First-principles data

r2SCAN+rVV10 gives C18H15N5O [P-1] an energy of formation of -0.05 eV/atom.
r2SCAN meta-GGA gives Zr2CoRu [P4/mmm] an elastic constant (C11) of 294 GPa, an elastic constant (C12) of 97.7 GPa, an elastic constant (C13) of 99.0 GPa, an elastic constant (C33) of 269 GPa, an elastic constant (C44) of 64.6 GPa and an elastic constant (C66) of 65.0 GPa.
r2SCAN meta-GGA predicts that Ca5Ag2Ge [I4/mcm] has a permittivity at 633 nm (ε1) of -6.7 and a permittivity at 633 nm (ε2) of 14.
r2SCAN meta-GGA gives Ba2PaVO6 [Fm-3m] a mean Bader basin volume (Ba) of 22.6 Å³, a mean Bader basin volume (Pa) of 14.9 Å³, a mean Bader basin volume (V) of 7.9 Å³ and a mean Bader basin volume (O) of 13.4 Å³.
r2SCAN meta-GGA predicts that Y7In3C2 [Cmmm] has a states at the Fermi level of 0.60 per eV per atom.
r2SCAN meta-GGA predicts that Ti5Si3O [P63/mcm] (remark: metallic, and in good metals electrons carry most of the heat) has an electronic thermal conductivity by Wiedemann Franz at 300 K of 15 W/(m K), a bulk over shear modulus of 1.38, a longitudinal sound speed of 8.58 km/s, a transverse sound speed of 5.21 km/s, a mean sound speed of 5.75 km/s, a Debye temperature of 719 K and a minimum lattice thermal conductivity of 1.9 W/(m K).
r2SCAN+rVV10 gives BaSr2O [Fd-3m] a mean Bader charge (Ba) of -0.20 e, a mean Bader charge (Sr) of 0.92 e and a mean Bader charge (O) of -1.63 e.
r2SCAN meta-GGA gives HfRuTe [F-43m] a bulk over shear modulus of 2.35, a longitudinal sound speed of 4.72 km/s, a transverse sound speed of 2.46 km/s, a mean sound speed of 2.76 km/s, a Debye temperature of 300 K and a minimum lattice thermal conductivity of 0.72 W/(m K).
r2SCAN+rVV10 predicts that Ba3O2Cl2 [C2/m] has a hole mass (along b) of 1.6 m_e and a hole mass (along a) of 45 m_e.
r2SCAN+rVV10 predicts that Ba6P3ICl2 [C2/m] has an energy of formation of -1.88 eV/atom.
r2SCAN meta-GGA predicts that Y3Np2O10 [C2/m] has a volume of 12.6 Å³/atom.
r2SCAN+U predicts that FeWO4 [Cmmm] has a mean Bader charge (Fe) of 1.99 e, a mean Bader charge (W) of 2.91 e and a mean Bader charge (O) of -1.23 e.
r2SCAN+U+rVV10 shifted to the HSE06 gap gives Ag2FeI4 [I-42m] an onset of direct absorption at 1 per μm of 3.02 eV, a calculated onset above band gap of 0.16 eV, an onset of direct absorption at 10 per μm of 3.47 eV, a direct absorption at 589 nm of 0.00 per μm and an efficiency of an ideal solar cell 0.5 μm thick by direct absorption of 4.3 %.
r2SCAN+rVV10 predicts that K2TlTeS [P21/m] has a mean Bader basin volume (K) of 22.6 Å³, a mean Bader basin volume (Tl) of 29.5 Å³, a mean Bader basin volume (Te) of 50.5 Å³ and a mean Bader basin volume (S) of 40.1 Å³.
r2SCAN meta-GGA predicts that Sr6IrIn2 [P21/c] has a states at Fermi level with spin-orbit coupling of 0.58 per eV per atom.
HSE06 hybrid DFT predicts that Tl3Bi2Cl9 [P321] has a calculated band gap of 3.92 eV.
HSE06 hybrid DFT gives Mg3Mn5O4(BO3)4 [P1] a sizes of the largest moments within atomic spheres (Mn) of 4.12 μB.
r2SCAN+rVV10 predicts that CsSrVS4 [P21/m] has a mean Bader basin volume (Cs) of 37.9 Å³, a mean Bader basin volume (Sr) of 18.9 Å³, a mean Bader basin volume (V) of 9.4 Å³ and a mean Bader basin volume (S) of 33.2 Å³.
r2SCAN meta-GGA predicts that Ta5Ru6Al [Immm] has an absorption of a small sphere in water (400 to 700 nm) of 8.1 μm²/μm³ and an absorption of a small sphere in water (700 to 1350 nm) of 4.0 μm²/μm³.
r2SCAN + spin-orbit coupling gives Sr5AgO6 [C2/m] an orbital moments (spins along b, Ag) of 0.028 μB and an orbital moments (spins along [0.98 0 1], Ag) of 0.028 μB.
HSE06 hybrid DFT predicts that ordered Cs0.5Li0.5DyS2 [Cmcm] (remark: 4f levels left out) has a calculated band gap of 2.83 eV.
r2SCAN meta-GGA gives ThTiAsO [P4/nmm] a mean Bader basin volume (Th) of 19.3 Å³, a mean Bader basin volume (Ti) of 13.7 Å³, a mean Bader basin volume (As) of 26.8 Å³ and a mean Bader basin volume (O) of 11.8 Å³.
r2SCAN meta-GGA predicts that Ta4Sn [C2/m] has a reflectance (450 nm) of 51 %, a reflectance (550 nm) of 54 %, a reflectance (633 nm) of 56 % and a reflectance (650 nm) of 55 %.
r2SCAN meta-GGA predicts that NbNi6Al [P-6m2] has a volume of 11.5 Å³/atom.
r2SCAN meta-GGA predicts that Au5In [R32] has an electrons per atom (filled shells, Au 5d) of 9.7, a band centre from the Fermi level (filled shells, Au 5d) of -4.53 eV, an electrons per atom (filled shells, In 5s) of 1.3, a band centre from the Fermi level (filled shells, In 5s) of -6.25 eV, an electrons per atom (filled shells, In 5p) of 2.5 and a band centre from the Fermi level (filled shells, In 5p) of -4.25 eV.
r2SCAN meta-GGA gives ScRu2Si [Fm-3m] an absorption of a small sphere in water (400 to 700 nm) of 11 μm²/μm³ and an absorption of a small sphere in water (700 to 1350 nm) of 10 μm²/μm³.
r2SCAN meta-GGA predicts that Ni12Al3Sn [P4/mmm] has a nearest neighbours (Ni–Ni) of 2.48 Å, a nearest neighbours (Ni–Al) of 2.49 Å and a nearest neighbours (Ni–Sn) of 2.53 Å.
HSE06 hybrid DFT predicts that C4H6Cl4Cu4N4 [P21/c] has a calculated least direct gap of 1.32 eV and a calculated band gap with spin-orbit coupling of 1.24 eV.
r2SCAN+U gives Ba3ScU2O9 [Cm] an effective density of valence states at 300 K of 1.2e+21 per cm³, a distance to the next valence band of its spin of 0.36 eV and a distance to the valence top of the other spin of 2.68 eV.
r2SCAN+rVV10 gives Y6SnSb2Te3 [C2/m] a states at the Fermi level of 0.32 per eV per atom.
r2SCAN meta-GGA gives Ca2RhVO6 [P21/c] a field gradient Vzz (Ca) of -1.96 ×10²¹ V/m², a field gradient's asymmetry (Ca) of 0.44, a quadrupole coupling size (Ca) of 1.93 MHz, a highest NQR line (Ca) of 0.406 MHz, a field gradient Vzz (Rh) of 1.70 ×10²¹ V/m² and a field gradient's asymmetry (Rh) of 0.54.
r2SCAN+U predicts that Tl2ZnPu3O12 [P-1] has a nearest neighbours (Pu–O) of 1.84 Å, a nearest neighbours (Zn–O) of 2.03 Å and a nearest neighbours (Tl–O) of 2.69 Å.